Simulation summary

HSE06 hybrid DFT predicts that the (101) surface plane of Nb-Sn compound Nb4Sn3 (space group I4/mmm) (thickness t = 7.0 Å) has a work function of 3.7 eV.

r2SCAN+rVV10 predicts that the (110) surface plane of Ta-Mn-Al compound TaMn4Al3 (space group P4/mmm) (thickness t = 4.2 Å) has a work function of 4.6 eV.

rMS-RPBEl predicts that a slab model of the (100) surface of Ta4Ga2C (tantalum gallium carbide) (thickness ≈ 7 Å, indices referred to the ordered cell, Nb substituted for the outermost Ta) has a work function of 4.0 eV.

HSE12s gives a 2D sheet of TaMoSe4 (tantalum molybdenum selenide) (space group Pm) (3 ML) a work function of 5.8 eV.

DFT (PBEsol) predicts that the (101) surface plane of V-Cr-Zn compound V5Cr4Zn (space group P4/mmm) (thickness t = 11.4 Å) has a work function of 3.9 eV.

rMS-RPBEl predicts that a (110) film of TiNiGe (about 8 Å thick (on the ordered crystal's own axes), with Sn for the outermost Ge) has a work function of 4.4 eV.

HSE06 hybrid DFT gives the (110) surface plane of Mo-Co-Al compound MoCo2Al (space group P4/mmm) (thickness t = 3.8 Å) a work function of 4.4 eV.

r2SCAN meta-GGA gives the (001) surface plane of Cr-Ni compound CrNi2 (space group I4/mmm) (thickness t = 5.3 Å) a work function of 4.4 eV.

r2SCAN meta-GGA predicts that the (100) surface plane of ZrCoGe (zirconium cobalt germanide) (space group P4/nmm) (thickness t = 3.8 Å) has a work function of 4.2 eV.

HSE06 hybrid DFT predicts that a slab model of the (110) surface of Ir-Cu compound IrCu (~8 Å thick ({110} of the parent tetragonal lattice), outermost Cu replaced by Ni) (remark: doubtful) has a work function of 4.8 eV.

HISS+SOC predicts that a slab model of the (001) surface of Ti-Pt compound TiPt4 (thickness ≈ 14 Å, indices referred to the ordered cell, Ni substituted for the outermost Pt) has a work function of 3.8 eV.

HSE06 hybrid DFT predicts that a slab model of the (110) surface of Nb-W-Mo compound Nb4W3Mo4 (~9 Å thick, indexed on the ordered crystal's axes) has a work function of 4.3 eV.